MgGa2SnN4 [I-42m] by DFT (r2SCAN) -> computed band gap 1.6 eV